r2SCAN+rVV10//rev-vdW-DF2 gives BH₃* → BH₂* + H* on Pt(111) (remark: the same calculation in rev-vdW-DF2 missed its lab check; the saddle is mainly another motion than the bond's breaking; further bonds break past the saddle) a transition-state energy relative to the adsorbed reactant of 0.03 eV and an E_TS − E(gas-phase reactant) of -2.79 eV. rev-vdW-DF2 predicts that the reaction Mo(PhEt)2* → Mo(PhEt)* + PhEt* on Mo(110) precovered with 0.6 PhEt per nm² (1.75 nm² cell, PhEt: ethylbenzene) (remark: this method missed its lab check on clean surfaces' barriers; the path may rise further; only an estimate, as no saddle converged) has a transition-state energy relative to the adsorbed reactant of 1.00 eV. optB88-vdW//rev-vdW-DF2 predicts that the reaction Al(dmap)(CH3)2* → Al(dmap)(CH3)* + CH3* on Al/Cu-terminated η2-CuAl(001) (axes b < c < a) (dmap: 1-dimethylamino-2-propoxide) (remark: the same calculation in rev-vdW-DF2 missed its lab check) has a transition-state energy relative to the adsorbed reactant of 0.37 eV and an E_TS − E(gas-phase reactant) of -1.62 eV. rev-vdW-DF2 gives Ni(PF₃)₄* → Ni(PF₃)₃* + PF₃* on CH₃-precovered (2.4 nm⁻²) Al/Ni-terminated NiAl(110) (1.64 nm² cell) (remark: this method missed its lab check on clean surfaces' barriers) a transition-state energy relative to the adsorbed reactant of 1.24 eV, an E_TS − E(gas-phase reactant) of 0.74 eV and a ΔE_a,app (covered − clean), with gas-phase reference states of -0.10 eV. r2SCAN+rVV10//rev-vdW-DF2 predicts that CH₃CH(CH₃)NCHCHNC(CH₃)CH₃* dissociation to CH₃CH(CH₃)NCHCHNC(CH₂)CH₃* and H* on NiSi(010) with mixed Ni/Si termination (indexed with b < a < c) (remark: the same calculation in rev-vdW-DF2 missed its lab check) has a transition-state energy relative to the adsorbed reactant of 0.92 eV. rev-vdW-DF2 predicts that the reaction IrCp(CO)2* → Ir(cyclo[CCHCHCHCH])(CO)2* + H* on Ir(111) precovered with 5.6 NH per nm² (1.61 nm² cell) (remark: this method missed its lab check on clean surfaces' barriers; the layer rearranges into a lower form than its reference; the layer has a lower arrangement that the search missed; counts from the reactant's rearranged layer; the top may be too high, as its layer is in a higher form than the reactant's; the search may have missed a lower arrangement of the layer) has a transition-state energy relative to the adsorbed reactant of 1.38 eV. RPBE//rev-vdW-DF2 predicts that Al(CH₂CHCH₂)Cl₂_ads → Al(CH₂CHCH₂)Cl_ads + Cl_ads on aluminum-terminated Ni₂Al₃(101̄1) has a transition-state energy relative to the adsorbed reactant of 0.08 eV and an E_TS − E(gas-phase reactant) of -1.52 eV. optB88-vdW//rev-vdW-DF2 gives CCCHCCF* → CCCHCC* + F* on Al/Cu-terminated θ-CuAl₂(101) (remark: the same calculation in rev-vdW-DF2 missed its lab check) a transition-state energy relative to the adsorbed reactant of 0.41 eV. rev-vdW-DF2 gives the formation of RhCl(PF₃)* and PF₃* from RhCl(PF₃)₂* on rhodium (211) precovered with NH at an areal density of 7.9 × 10¹⁴ cm⁻² (1.78 nm² cell) (remark: this method missed its lab check on clean surfaces' barriers; an adsorbed state may be short-lived; it may split as it lands; the saddle has no imaginary mode on a rigid slab; the top lies below the separated reactants or products) a transition-state energy relative to the adsorbed reactant of -0.01 eV. r2SCAN+rVV10//rev-vdW-DF2 predicts that dissociation of adsorbed Ni(CH₂CHCH₂)₂ into adsorbed Ni(CH₂CHCH₂)(CH₂CHCH) and adsorbed H on Ni-terminated δ-Ni₂Si(100), axes ordered b < a < c, at a N(CH₃)₂ precoverage of 2.9 nm⁻² (1.05 nm² cell) (remark: the same calculation in rev-vdW-DF2 missed its lab check on clean surfaces' barriers; the layer rearranges into a higher form than its reference, and a lower one may exist; an adsorbed state may be short-lived) has a transition-state energy relative to the adsorbed reactant of 0.62 eV. r2SCAN+rVV10//rev-vdW-DF2 gives the reaction Rh(CH₂CHCH₂)(CO)₂* → Rh(CH₂CCH₂)(CO)₂* + H* on Si-terminated MnP-type RhSi(011) (axes b < a < c) precovered with 7.6 I per nm² (1.58 nm² cell) (remark: the same calculation in rev-vdW-DF2 missed its lab check on clean surfaces' barriers; an adsorbed state may be short-lived) a transition-state energy relative to the adsorbed reactant of 3.17 eV. rev-vdW-DF2 gives the reaction Ru(Me-amd)2(CO)2* → Ru(Me-amd)(CO)2* + Me-amd* on Ru(0001) precovered with 5.7 NH per nm² (1.59 nm² cell, Me-amd: N,N'-dimethylacetamidinate) (remark: this method missed its lab check on clean surfaces' barriers) a transition-state energy relative to the adsorbed reactant of 0.65 eV and an E_TS − E(gas-phase reactant) of -2.71 eV. r2SCAN+rVV10//rev-vdW-DF2 gives the reaction Ru(EtCp)2* → Ru(cyclo[C(CHCH3)CHCHCHCH])(EtCp)* + H* on Al-terminated RuAl(100) precovered with 1.9 (EtCp) per nm² (1.61 nm² cell) (remark: the same calculation in rev-vdW-DF2 missed its lab check on clean surfaces' barriers; the layer has a lower arrangement that the search missed; the layer rearranges into a higher form than its reference, and a lower one may exist; the search may have missed a lower arrangement of the layer) a transition-state energy relative to the adsorbed reactant of 2.11 eV, an E_TS − E(gas-phase reactant) of 1.17 eV and a ΔE_a,app (covered − clean), with gas-phase reference states of 0.73 eV. RPBE//rev-vdW-DF2 predicts that the reaction Ti(N(CH3)2)3(Cp)* → Ti(N(CH3)2)3* + (Cp)* on Si-terminated C54-TiSi2(111) precovered with 3.3 N(CH3)2 per nm² (1.82 nm² cell) (remark: the reactant is unbound in this method, so this means little) has a transition-state energy relative to the adsorbed reactant of 3.86 eV. RPBE//rev-vdW-DF2 predicts that the reaction HfH(NH)* → Hf(NH)* + H* on Hf/N-terminated HfN(100) has a transition-state energy relative to the adsorbed reactant of 1.04 eV. rev-vdW-DF2 predicts that I loss from MoI₄* to give MoI₃* and I* on the Si-terminated (112) facet of tetragonal-phase MoSi₂ already carrying 19.4 Mo adatoms per nm² (1.24 nm² cell) (remark: this method missed its lab check on clean surfaces' barriers; the surface itself rearranges; the layer rearranges into a lower form than its reference; an adsorbed state may be short-lived; it may split as it lands; the barrier may be too high, as the path starts above the reactants' lowest state; only an estimate, as no saddle converged; further bonds break past the saddle) has a transition-state energy relative to the adsorbed reactant of 0.48 eV. RPBE//rev-vdW-DF2 gives the reaction Zr(MeCp)(CH3)* → Zr(MeCp)* + CH3* on Al-terminated D023-ZrAl3(110) a transition-state energy relative to the adsorbed reactant of 0.39 eV. r2SCAN+rVV10//rev-vdW-DF2 gives Co(CO)₃(NO)* → Co(CO)₃* + NO* on CO-precovered (3.4 nm⁻²) Co/Si-terminated CoSi(100) (1.17 nm² cell) (remark: the same calculation in rev-vdW-DF2 missed its lab check on clean surfaces' barriers; an adsorbed state may be short-lived; it may split as it lands; the barrier may be too high, as the path starts above the reactants' lowest state; the slab's lower magnetic state isn't used) a transition-state energy relative to the adsorbed reactant of 0.62 eV.